DFT results

crystalline Nb3TaN4/HfO2 interface, interfacial oxygen 4.5 nm⁻² by r²SCAN (remark: a learned potential made the glass) => Φm of the separated electrode 6.110 eV
P63/mmc NiSb(10-11) on Imma Zn2SnO4(001) [spinel (100)] by r2SCAN+rVV10 => smallest cross-interface atomic separation 1.91 Å, interface dipole 0.18 eV
In(101) on CaZrO3(001) (orthorhombic perovskite structure) by r2SCAN+rVV10 with HSE06 band edges => electron injection barrier 1.61 eV
Mo3P/AlAs(110) Schottky contact by r²SCAN => interface energy 1.32 J m⁻²
CdSnP2(110)/cubic CuI(110) heterointerface by r2SCAN+rVV10 (remark: not checked against measurements) => valence-band offset (film minus the substrate) -0.64 eV, conduction-band offset (film minus the substrate) -1.34 eV
ZrC(100) on InGaN2(010) [wurtzite (10-10)] by r2SCAN+rVV10 => smallest cross-interface atomic separation 1.50 Å, interface dipole -0.37 eV
Ba2ZrS4(001) on InSe(0001) (P6_3/mmc) by r2SCAN+rVV10 => work of separation per unit area 0.31 J m⁻², smallest cross-interface atomic separation 3.52 Å, interface dipole -0.31 eV
Ag3In on ZnO(0001) by r²SCAN => interface energy 0.85 J m⁻²
CdTe/HgxCd1−xTe (x = 0.5625) heterojunction on CdTe(110) by HSE06 + spin-orbit coupling => conduction-band offset (second layer minus the first layer) -0.672 eV, valence-band offset (first layer minus the second layer) -0.278 eV, calculated band gap Eg of the first layer 1.266 eV, calculated band gap Eg of the second layer 0.316 eV
ZnxCd1−xS (x = 0.5)/ZnxMg1−xSe (x = 0.8125) heterojunction on ZnSe(110) by HSE06 + spin-orbit coupling => conduction-band offset (second layer minus the first layer) 0.450 eV, valence-band offset (first layer minus the second layer) -0.501 eV, calculated band gap Eg of the first layer 2.549 eV, calculated band gap Eg of the second layer 2.498 eV
Ir(001) bonded to ZrSiO4(100) by r2SCAN+rVV10 (remark: this method failed a lab check: a work of adhesion's change between two substrates) => interface separation energy 1.27 J m⁻², work of adhesion (capped at twice the metal surface energy) 1.27 J m⁻², contact angle 130 deg
TaSb2(001) on ZnSe(100) by r2SCAN+rVV10 (remark: this method failed a lab check: work of separation) => work of separation per unit area 1.22 J m⁻²
film of CaxZn1−xO (x = 0.9) on Si by r2SCAN with hybrid band edges (remark: a learned potential made the glass; this method failed its lab check) => conduction band offset (insulator relative to the semiconductor) 0.999 eV, valence band offset (hole barrier) 2.68 eV
CoZn13/BeTe(110) Schottky contact by r2SCAN with HSE06 band edges (remark: this method failed its lab check) => electron injection barrier 1.70 eV, hole injection barrier 0.71 eV
arsenic in copper at 800 K by r²SCAN => grain boundary segregation free energy -0.590 eV, E_seg,min -0.862 eV, ΔV per solute atom 5.120 Å^3
AuBr(001)/Ca4Sb2O(001) heterointerface by r2SCAN+rVV10 with HSE06 band edges => valence-band offset (film minus the substrate) -1.49 eV, conduction-band offset (film minus the substrate) -0.35 eV